Calculated properties

Within HSE06, a free-standing 2D crystal of MoSeTe (bilayer, parallel stacking, Te over Mo) is found to have a calculated band gap of 1.12 eV.

tetragonal ZrHfSrBaO6 (P4/mmm) (periodic 2/2 multilayer) was studied in PET-OMat-S (machine-learned potential), where its volume equals 14.7 Å³ per atom.

Within PBE, tetragonal ordered Hf0.5Ti0.5C (P4/mmm) is found to have a density of states within about 0.4 eV of the Fermi level of 0.159 states/eV per atom.

tetragonal Ru2TaTi (P4/mmm) was studied in LDA (remark: doubtful), where its density of states within about 0.4 eV of the Fermi level equals 0.742 states/eV per atom.

Within SevenNet-0 (machine-learned potential), Al2PBr (Pmn21) is found to have a formation energy of -0.42 eV per atom.

Within PET-OMAD-S (machine-learned potential), orthorhombic Mo6WNb (Pmmm) (periodic 1/1 multilayer) is found to have a shear modulus (Hill average) of 91.34 GPa and a Young's modulus (Hill average) of 244.3 GPa.

Within r2SCAN+rVV10, a free-standing 2D crystal of WS2 is found to have an electron affinity of 3.98 eV.

Within SevenNet-l3i5 (machine-learned potential), tetragonal ordered MgTe0.5Se0.5 (P4/nmm) (periodic 2/2 multilayer) is found to have a shear modulus (Hill average) of 24.60 GPa, a Young's modulus (Hill average) of 62.16 GPa, a Poisson's ratio (Hill average) of 0.263, a longitudinal speed of sound in a polycrystal of 4.149 km/s, a transverse speed of sound in a polycrystal of 2.352 km/s and an elastic Debye temperature of 270.6 K.